First-principles data

interstitial Cu in amorphous GeSe, in charge state -1, EF = (E_VBM + E_CBM)/2, averaged over the most favourable site per cell
functional: r²SCAN
remark: not checked against measurements; a learned potential made the glass
solution energy (against bulk Cu): -0.02 eV
solution energy (against a free Cu atom): -3.92 eV

interstitial Ru in amorphous HfSiO4, in charge state +4, EF = (E_VBM + E_CBM)/2, averaged over the most favourable site per cell
functional: DD-PBE0 on r2SCAN geometries
remark: not checked against measurements; a learned potential made the glass
solution energy (against a free Ru atom): -0.17 eV

an extra Al atom in amorphous Ti38B25N37, relaxed from the largest voids, mean over sites
functional: RPBE on r2SCAN geometries
remark: not checked against measurements; a learned potential made the glass
solution energy (against bulk Al): 0.15 eV

interstitial Y in amorphous Si4O5N2, defect charge 0, energetically preferred site of each cell, arithmetic mean over cells
functional: r²SCAN
remark: not checked against measurements; a learned potential made the glass; an electronic state is unsure
solution energy (against bulk Y): -1.99 eV
solution energy (against a free Y atom): -6.10 eV

SiO2 in non-crystalline form, one HCl molecule, most favorable site in one cell, center to nearest glass atom 3.31 Å before insertion, shortest contact after insertion 2.06 Å for H–O
functional: PBE0-D3(BJ) on r2SCAN+rVV10 geometries
remark: not checked against measurements; a learned potential made the glass
solution energy (from the free gas, negative if bound): -0.46 eV

MoSi2 [I4/mmm], platinum at an interstitial site
functional: RPBE on r2SCAN geometries
remark: not checked against measurements; may not be converged with the cell's size
solution energy (against bulk Pt): 3.64 eV

TiAlN2 [I41/amd], Mo on Al's site, an ordered alloy
functional: optB86b-vdW on r2SCAN geometries
remark: not checked against measurements
solution energy (against bulk Mo and bulk Al): 0.99 eV

ZrN [Fm-3m], interstitial Na
functional: optB86b-vdW on r2SCAN geometries
remark: not checked against measurements
solution energy (against bulk Na): 8.67 eV

TiSi [Pnma], boron at an interstitial site, ground-state configuration, B adjacent to 2 Si and 4 Ti, for B2H6 reacting to give dissolved B and free H2
functional: r2SCAN+rVV10 on rescaled r2SCAN geometries
remark: not checked against measurements
solution energy (without zero-point energy): 1.45 eV
solution energy (with zero-point energy from r2SCAN): 1.12 eV

Al2O3 in non-crystalline form, one N2 molecule, most favorable site in one cell, center to nearest glass atom 2.32 Å before insertion, shortest contact after insertion 2.14 Å for N–Al
functional: r2SCAN+rVV10
remark: not checked against measurements; a learned potential made the glass; for the intact gas, which may also react with the glass
solution energy (from the free gas, negative if bound): 0.73 eV
zero-point correction to the solution energy: 0.07 eV

single Ca interstitial in amorphous SiOₓ, x = 1.5, in charge state +2, EF = (E_VBM + E_CBM)/2, averaged over the most favourable site per cell
functional: HSE06 on r2SCAN geometries
remark: not checked against measurements; the glass is a bond-switching model; the glass settled further in some cells
solution energy (against a free Ca atom): -1.93 eV

an extra Cd atom in hydrogenated amorphous silicon nitride (SiN:H) with 20% H, charge +2, Fermi level at mid-gap, mean over cells' lowest sites
functional: r2SCAN+rVV10 on r2SCAN geometries
remark: not checked against measurements; the glass is a bond-switching model
solution energy (against bulk Cd): 2.34 eV
solution energy (against a free Cd atom): 1.01 eV

Al3Ti [I4/mmm], iron-on-titanium substitution, chemical-potential range limited by precipitation of the pure elements or by vacancies forming spontaneously, without other compounds as competing phases
functional: r²SCAN
remark: not checked against measurements
solution energy (Ti-rich, Fe from bulk Fe): 1.49 eV
solution energy (Al-rich, Fe from bulk Fe): -0.26 eV

amorphous Si40O70 cell representing SiOₓ at x = 1.75, one Ar atom, most favorable site in one cell, center to nearest glass atom 3.44 Å before insertion, shortest contact after insertion 3.44 Å for Ar–O
functional: PBE0-D3(BJ) on r2SCAN+rVV10 geometries
remark: not checked against measurements; the glass is a bond-switching model
solution energy (from the free gas, negative if bound): -0.26 eV

Ti2CN [I41/amd], silver-on-carbon substitution, ordered alloy
functional: r²SCAN
remark: not checked against measurements
solution energy (against bulk Ag and diamond): 6.66 eV

excess Ru atom in a SiC:H dielectric with 42% H, defect charge 0, energetically preferred site of each cell, arithmetic mean over cells
functional: r²SCAN
remark: not checked against measurements; the glass is a bond-switching model
solution energy (against bulk Ru): 0.98 eV
solution energy (against a free Ru atom): -5.29 eV